When Ge3As4 (#227) is calculated with PET-OMAD-S (machine-learned potential), the energy of formation is 0.20 eV per atom. We ran HSE06@PBE on FeSi-type osmium monosilicide (#198) and found that its theoretical band gap is 0.98 eV. In experiments on OsSi (P213), the band gap is 0.34 eV (cubic). We ran DFT-PBEsol on L1₂-ordered Pt3Ag and found that its density is 18.80 g/cm³, its mean distance to the nearest neighbour is 2.787 Å, its lattice constant a is 3.941 Å and its mean distance from the Ag site to its 12 nearest neighbours is 2.787 Å. Measurements on it find a = 3.9 Å (AuCu3 I type (L1_2)). When TaMo (Cmmm) is calculated with DFT-r2SCAN, the energy of formation is -0.10 eV per atom. When zinc metasilicate (ZnSiO3) (#155) is calculated with SevenNet-0 (machine-learned potential), the elastic constant C44 is 67.68 GPa. When an isolated sheet of zirconium ditelluride (ZrTe2) is calculated with PET-OMAD-S (machine-learned potential) (remark: without LO-TO splitting), the top optical phonon is 224 cm⁻¹. When HfVCl8 (#3) is calculated with PET-OMat-S+D3(BJ) (machine-learned potential) (remark: without LO-TO splitting), the top optical phonon is 421 cm⁻¹. When TiGeO4 (#115) (under an applied pressure of 8 GPa) is calculated with DFT-PBE, the change in volume is -6.099 %. We ran DFT-PBEsol on InGa5Al2N8 (#119) and found that its lattice constant a is 6.406 Å, its lattice constant c is 9.061 Å, its density is 5.623 g/cm³ and its mean distance to the nearest neighbour is 1.926 Å. We ran SevenNet-l3i5 (machine-learned potential) on HfNbCN (#5) and found that its shear modulus (Hill average) is 132.3 GPa, its Young's modulus (Hill average) is 338.0 GPa, its highest zone-centre vibration of the computed cell is 672.2 cm⁻¹, its energy relative to the R3m order is 3.570 meV/atom, its Poisson's ratio (Hill average) is 0.277 and its longitudinal speed of sound in a polycrystal is 6.376 km/s. When cubic double perovskite ScPb2TaO6 is calculated with HSEsol, the theoretical band gap is 3.55 eV. We ran DFT-PBEsol on Ti3Co3Ge2Si (#174) (under +1.5% shear between [11-20] and [1-100]) and found that its density of states within about 0.2 eV of the Fermi level is 0.776 states/eV per atom, its energy relative to the unstrained cell is 0.835 meV/atom and its shear stress is 1.368 GPa.